Simulation summary

formula, case, method, average distance between the defect B and its 3 neighbouring Si atoms in a supercell of 64 lattice sites sampled at a single k-point [Å]
diamond cubic Si, "arsenic–boron defect pair (As(Si)–B(Si)), charge 0, C3v symmetry", PBEsol at r²SCAN's lattice, 2.090